DFT results

PET-MAD-S 1.6 (machine-learned potential) gives trigonal VMoP2 [No. 156] a formation energy from the elements of -0.79 eV atom⁻¹.
SCAN predicts that tetragonal ZrHfSi [No. 139] has a formation energy from the elements of -0.70 eV atom⁻¹.
HSE06 gives rhombohedral SrCa3MgIn3 [No. 166] (R-3m atomic arrangement with 50% mixed pairs) (remark: doubtful: it includes the strain energy of another functional's geometry) an energy relative to the R3m ordering with 50% unlike pairs of 5.117 meV per atom.
r2SCAN gives tetragonal NbV4Rh5 [No. 123] (+2.4% [100] uniaxial strain) a c-axis length of 18.17 angstrom, a ρ of 9.605 g/cm^3, a mean nearest-neighbour distance of 2.640 angstrom, a shortest Nb–neighbor distance in the first coordination shell of 2.741 angstrom, a longest Nb–neighbour distance in the first coordination sphere of 2.829 angstrom and an average Poisson strain of -0.669 %.
r2SCAN gives monoclinic Fr3CuAg2Bi2 [No. 12] (C2/m atomic arrangement with 33% mixed pairs) (remark: doubtful: it includes the strain energy of another functional's geometry) an energy relative to the C2/m ordering with 67% unlike pairs of -0.052 meV per atom.
HSE06+D3(BJ) predicts that monoclinic PtTa2Te6 [No. 12] (under 1 GPa pressure) has a calculated band gap of 0.00 eV.
PBEsol predicts that famatinite-type In3GaAs4 [I-42m] has a V/N of 26.8 Å^3/atom.
r2SCAN predicts that monoclinic MgMnO2 [No. 11] has a conduction-band effective mass of 0.36 m_e.